Calculated properties

Task: estimate the PBEsol result for SrPt2Hg3 [#191].
Answer: calculated band gap Eg 0.00 eV

Q: What does r²SCAN give for BaSr5Zr6O18 [P-6m2]?
A: The electron effective mass m* is 0.66 m_e.

Task: estimate the HLE16 result for MgCN2 [#166].
Answer: calculated band gap Eg 4.50 eV

Task: estimate the N12 result for TiNbCN [#166].
Answer: calculated band gap Eg 0.00 eV